Calculated properties

Formula & Case & Theory & Remark & Net s spin on the atom (in its PAW sphere) [electrons] \\
\hline
reduced-density amorphous InGaZnO4 (ρ = 5.53 g cm⁻³) & H atom (neighbours Zn at 1.60 Å (which has 2 O), In at 2.01 Å (5 O); nearest O at 2.81 and 2.82 Å) at an O vacancy holding one H (charge 0; as H on metal; the missing O was bonded to 2 In, 1 Ga and 1 Zn; nearest metals Zn at 1.6 Å, In at 2.1 Å, In at 2.7 Å, Ga at 3.2 Å and Zn at 3.5 Å) & LAK on r²SCAN geometries & a learned potential made the glass; this form is never the stable one in HSE06 & 0.050 \\